1. HfZr2S2Se2Te2 [C2]: vdW-DF-cx (remark: doubtful: it includes the strain energy of another functional's geometry) energy of mixing from Hf3S2Se2Te2 and Zr3S2Se2Te2 in the C2 structure 0.702 meV/atom